DFT results

* zinc-blende GaAs [F-43m], +0.75% shear strain between [110] and [001]: GFN1-xTB (tight binding) strain energy 0.145 meV/atom, shear stress 0.265 GPa
* Bi₂O₂Se [I4/mmm], -1.5% biaxial strain parallel to (110): r²SCAN strain energy 5.097 meV/atom, average in-plane stress (tensile positive) -2.792 GPa
* TiGeO4 [I-4m2], -3.6% biaxial strain in the (110) plane: optB88-vdW (remark: doubtful: the cell isn't fully relaxed) strain energy 22.72 meV/atom, average in-plane stress (tensile positive) -9.161 GPa
* Hg₂Zn₂SeTe₃ [P3m1], -2.4% biaxial strain parallel to (10-10): DFT-LDA strain energy 8.691 meV/atom, average in-plane stress (tensile positive) -2.026 GPa
* TiHfS₄ [P-3m1], +3.6% biaxial strain parallel to (0001): rev-vdW-DF2 strain energy 25.37 meV/atom, average in-plane stress (tensile positive) 5.204 GPa
* chalcopyrite AlGaN₂, +2.4% biaxial strain parallel to (100): MS-B86bl strain energy 10.14 meV/atom, average in-plane stress (tensile positive) 5.813 GPa
* Ga₂In₂As₃Sb [P3m1], -1.6% uniaxial deformation along [1-100]: GGA-PBEsol strain energy 1.624 meV/atom, stress along the uniaxial loading direction (positive for tension) -1.189 GPa
* NaRb2TlF6 [R-3], -1.5% biaxial strain in the (0001) plane: PET-OMAD-S (machine-learned potential) strain energy 1.381 meV/atom, average in-plane stress (tensile positive) -0.852 GPa